We ran rev-vdW-DF2 on crystalline Mo(hfac)3 (molecular crystal, space group P-3, Z = 6 in the primitive cell) and found that its mean Mo-O bond length is 2.034 Å, its min. intermol. F-H dist. is 2.40 Å, its min. intermol. F-C dist. is 3.05 Å, its smallest intermolecular F–F separation is 2.85 Å and its min. intermol. Mo-F dist. is 3.95 Å.